Simulation summary

Compound  Case  Theory  Remark  Core-level O 1s binding energy (from the vacuum level of the adsorbate-free surface, calibrated to one measured line) [eV]  Core-level O 1s binding-energy shift (relative to the substrate's own line) [eV]  Initial-state part of the O 1s shift (relative to the substrate's own line) [eV]  Final-state (screening) part of the O 1s shift (relative to the substrate's own line) [eV]
α-cristobalite SiO2(101) slab with single (Q3) silanols at a coverage of 4.9 nm⁻²  O atom (in C2H8GaHfO3; bonded to H and Hf; accepting an H bond from O) of the adsorbed product of the step Hf-O-H* + GaMe3 → Hf-O-GaMe2* + CH4 (earlier: HfCl4 binds at O-H and loses Cl as HCl, then H2O replaces the grafted group's Cl with OH, releasing HCl (three times)), 0.61 nm⁻² coverage  r2SCAN ΔSCF on r2SCAN+rVV10 geometries  its lab check passed, but had no case like this; the product may have lower forms  537.75  -0.22  -0.17  -0.05